With r2SCAN, we obtain for α-cristobalite silica an energy relative to the P6222 structure of -2.01 meV/atom.
Calculations on alpha-tungsten disilicide with TPSS (remark: doubtful: it includes the strain energy of another functional's geometry) yield an energy relative to the P6222 structure of -64.00 meV/atom.